DFT results

Al(C2H5)2Cl(ads) → Al(C2H5)2(ads) + Cl(ads) on Al-terminated Al3Ti(110); rev-vdW-DF2 (remark: this method puts whole depositions too far uphill); reaction energy E_rxn, non-interacting separate adsorbates 0.02 eV
β-Si3N4(0001) with 6.0 OH and 6.0 NH per nm², reaction O-H* + Ru(acac)2(CO)2 → O-Ru(acac)(CO)2* + Hacac (Ru(acac)2(CO)2 = bis(acetylacetonato)dicarbonylruthenium), 1.50 nm² cell; rev-vdW-DF2//r²SCAN+rVV10 (remark: not checked against measurements; the slab has a lower form); energy change of reaction from isolated reactants to adsorbed products 0.04 eV; net reaction energy with reactants and products at infinite separation 0.86 eV; overall energy change from isolated reactants to isolated products (with annealing of the surface) 0.56 eV; energy of desorption of the volatile product 0.81 eV
the reaction CH3CHNH* → CH3CNH* + H* on Rh(111); rev-vdW-DF2 (remark: not checked against measurements); reaction energy E_rxn, non-interacting separate adsorbates -0.37 eV
the reaction cyclo[C(C)CHCHC(CC)CHCH]* → CHCHC(CC)CHCHCC* on Ru(0001); RPBE//rev-vdW-DF2 (remark: not checked against measurements); reaction energy E_rxn, non-interacting separate adsorbates 0.62 eV
surface dissociation step CH3CHNCH3* + * → CH3CNCH3* + H* on Al/Ir-terminated IrAl(110); r²SCAN+rVV10//rev-vdW-DF2 (remark: not checked against measurements); reaction energy E_rxn, non-interacting separate adsorbates -0.71 eV
reaction NiCp(NO)* → Ni(Cp)* + NO* on Ni-terminated δ-Ni2Si(100) (axes b < a < c); RPBE//rev-vdW-DF2 (remark: this method puts whole depositions too far uphill); reaction energy E_rxn, non-interacting separate adsorbates -0.16 eV
low-cristobalite SiO2(101) carrying 4.9 single silanol (≡Si–OH) sites per nm², etch step (*O)3Sn(OH) + HF(g) + H2O(g) → (*O)3SnF + H2O(g) + H2O(g) (HF replacing OH, with H2O as the proton's relay; Sn in place of the reacting Si atom), 1.63 nm² cell; HSE06-D3(BJ)//r²SCAN+rVV10 with a ωB97M-V cluster correction (remark: not checked against measurements); reaction energy ΔEr (free reactants → free products) -0.11 eV; energy change on forming the adsorbed products from the separated reactants -1.41 eV; total desorption energy of the two gaseous products 1.30 eV
*CH2NC(CH3)NC + *O → *CHNC(CH3)NC + *OH on Ni(111); optB88-vdW//rev-vdW-DF2 (remark: not checked against measurements); reaction energy E_rxn, non-interacting separate adsorbates 0.12 eV
elementary step SiBrCl* → SiCl* + Br* on the Si-terminated (210) surface of TiSi (cell with b < c < a); rev-vdW-DF2 (remark: not checked against measurements); reaction energy E_rxn, non-interacting separate adsorbates 0.03 eV
elementary step NH3* → NH2* + H* on Si-terminated MoSi2(10-11) (hexagonal phase); rev-vdW-DF2 (remark: not checked against measurements); reaction energy E_rxn, non-interacting separate adsorbates -0.74 eV
surface reaction Ta(C2H5)F4_ads → TaF4_ads + C2H5_ads on Al3Ta(110), Al termination; r²SCAN+rVV10//rev-vdW-DF2 (remark: this method puts whole depositions too far uphill); reaction energy E_rxn, non-interacting separate adsorbates 0.11 eV
Si(001)-(2×1):H surface, apart from the reacting sites, reaction SnCl4(g) → SnCl3* + Cl* (dissociative adsorption) at neighbouring atoms of two dimers in one row (bare Si and bare Si), 2.36 nm² cell; HSE06-D3(BJ)//r²SCAN+rVV10 (remark: not checked against measurements); E_rxn (product vs. separated reactants) -3.67 eV